B4 magnesium selenide, temperature: 300, grain: 20, mass of: Mg, mass: 65.4 | Boltzmann equation in r2SCAN, with Mg's mass set to 65.4 | share of the lattice thermal conductivity that is tunnelling between modes at 300 K by the Boltzmann equation in r2SCAN, with one element's mass changed 0.30 % | share of the heat-carrying phonons' scattering that is by four-phonon collisions at 300 K by the Boltzmann equation in r2SCAN, with one element's mass changed 15.9 % | free path beyond which half of the heat is carried at 300 K by the Boltzmann equation in r2SCAN, with one element's mass changed 76.0 nm | lattice thermal conductivity along a at 300 K by the Boltzmann equation in r2SCAN, with one element's mass changed 16.97 W/(m K) | lattice thermal conductivity along b at 300 K by the Boltzmann equation in r2SCAN, with one element's mass changed 16.97 W/(m K) | lattice thermal conductivity along c at 300 K by the Boltzmann equation in r2SCAN, with one element's mass changed 17.51 W/(m K)
Li5TaO5 (space group C2/m, no. 12), temperature: 300, mass of: Ta, mass: 92.9 | Boltzmann equation in r2SCAN, with Ta's mass set to 92.9 | share of the lattice thermal conductivity that is tunnelling between modes at 300 K by the Boltzmann equation in r2SCAN, with one element's mass changed 12.76 % | share of the heat-carrying phonons' scattering that is by four-phonon collisions at 300 K by the Boltzmann equation in r2SCAN, with one element's mass changed 14.5 % | free path beyond which half of the heat is carried at 300 K by the Boltzmann equation in r2SCAN, with one element's mass changed 20.8 nm | lattice thermal conductivity along a at 300 K by the Boltzmann equation in r2SCAN, with one element's mass changed 4.43 W/(m K) | lattice thermal conductivity along b at 300 K by the Boltzmann equation in r2SCAN, with one element's mass changed 7.50 W/(m K) | lattice thermal conductivity along c at 300 K by the Boltzmann equation in r2SCAN, with one element's mass changed 4.17 W/(m K)
Ba3Ga2N4 (space group Pnna, no. 52), temperature: 300, mass of: Ba, mass: 87.6 | Boltzmann equation in r2SCAN, with Ba's mass set to 87.6 | share of the lattice thermal conductivity that is tunnelling between modes at 300 K by the Boltzmann equation in r2SCAN, with one element's mass changed 21.15 % | share of the heat-carrying phonons' scattering that is by four-phonon collisions at 300 K by the Boltzmann equation in r2SCAN, with one element's mass changed 5.7 % | free path beyond which half of the heat is carried at 300 K by the Boltzmann equation in r2SCAN, with one element's mass changed 12.8 nm | lattice thermal conductivity along a at 300 K by the Boltzmann equation in r2SCAN, with one element's mass changed 2.00 W/(m K) | lattice thermal conductivity along b at 300 K by the Boltzmann equation in r2SCAN, with one element's mass changed 2.99 W/(m K) | lattice thermal conductivity along c at 300 K by the Boltzmann equation in r2SCAN, with one element's mass changed 1.71 W/(m K)
BaBe2N2 (space group I4/mcm, no. 140), temperature: 300, mass of: Ba, mass: 12.0 | Boltzmann equation in r2SCAN, with Ba's mass set to 12 | share of the lattice thermal conductivity that is tunnelling between modes at 300 K by the Boltzmann equation in r2SCAN, with one element's mass changed 2.81 % | share of the heat-carrying phonons' scattering that is by four-phonon collisions at 300 K by the Boltzmann equation in r2SCAN, with one element's mass changed 18.0 % | free path beyond which half of the heat is carried at 300 K by the Boltzmann equation in r2SCAN, with one element's mass changed 25.0 nm | lattice thermal conductivity along a at 300 K by the Boltzmann equation in r2SCAN, with one element's mass changed 21.71 W/(m K) | lattice thermal conductivity along b at 300 K by the Boltzmann equation in r2SCAN, with one element's mass changed 21.71 W/(m K) | lattice thermal conductivity along c at 300 K by the Boltzmann equation in r2SCAN, with one element's mass changed 7.48 W/(m K)